Task: estimate the r²SCAN result for Pb3ZrTi2O9 (lead zirconium titanium oxide) [Cm, no. 8].
Answer: B/G ratio 2.18, compressional wave velocity 4.23 km/s, transverse elastic wave velocity v_t 2.26 km/s, average acoustic velocity 2.52 km/s, Debye characteristic temperature 316 K and minimum lattice thermal conductivity 0.86 W/(m·K)